trigonal B2Al2P3As in P3m1 was studied in LDA (VWN), where its hole effective mass (harmonic mean over directions) equals 0.354 m_e.
Within DFT (r2SCAN), orthorhombic NiCuAl in Cmcm (remark: without LO-TO splitting) is found to have a highest-frequency Γ mode without LO–TO splitting of 347 cm⁻¹.
NbPt3 in Pm-3m (+0.5% biaxial strain in the (001) plane) was studied in DFT (r2SCAN) (remark: without LO-TO splitting), where its highest-frequency Γ mode without LO–TO splitting equals 164 cm⁻¹.
hexagonal TaPdS2 in P-6m2 was studied in hybrid DFT (HSE06), where its volume equals 17.7 Å³ per atom.